orthorhombic Hf2O (space group #58); DFT-r2SCAN; NN Hf–O separation 2.26 Å
triclinic C6H10Cu4I4N8S2 (space group #2); r2SCAN+rVV10; EFG tensor eigenvalue Vzz for S -26.6 ×10²¹ V/m²; S-site field-gradient asymmetry parameter 0.73; magnitude of the S quadrupole coupling constant 44.6 MHz; highest S NQR frequency 24.2 MHz
monoclinic KScGe2O6 (space group #15); DFT-r2SCAN; mean atomic volume 13.2 A^3/atom
tetragonal Sr2Ag3In4Al (space group #115); DFT-r2SCAN; plasma energy 5.20 eV; square root of the mean-square Fermi velocity 7.87 ×10⁵ m/s; bulk resistivity × electron mean free path 14.7 ×10⁻¹⁶ Ω m²; lowest free-carrier plasma energy 4.21 eV; largest intraband plasma frequency 5.63 eV; product of resistivity and electron mean free path along the most favourable axis 12.3 ×10⁻¹⁶ Ω m²
trigonal HfTi2S6 (space group #162); r2SCAN + spin-orbit coupling; SOC-corrected r2SCAN band gap 0.49 eV
EuMgNi2Ge2 (space group P-3m1); DFT-r2SCAN; net magnetic moment μ 0.00 μB/atom
monoclinic VTe3 (space group #11); r2SCAN+rVV10; mean atomic volume 27.7 A^3/atom
BaCa2Zr2O7 (space group Imm2); DFT-r2SCAN; electron effective mass 0.71 m₀
rhombohedral Sr2PdCu6Si (space group #166); DFT-r2SCAN; DOS at EF 0.36 per eV per atom
orthorhombic CaCu4Si2 (space group #65); DFT-r2SCAN; mean atomic volume 14.8 A^3/atom
monoclinic LiBaInO3 (space group #11); DFT-r2SCAN; conduction-band density-of-states effective mass 0.39 m₀; 300 K effective density of conduction-band states NC 6.2e+18 cm^-3; energy difference between the first and second conduction bands 0.83 eV; hole effective mass 3.5 m₀; m*_DOS,h 11 m₀; effective density of states in the valence band at 300 K 8.9e+20 cm^-3
monoclinic SrCaLaBiO6 (space group #7); DFT-r2SCAN; electron effective mass 0.98 m₀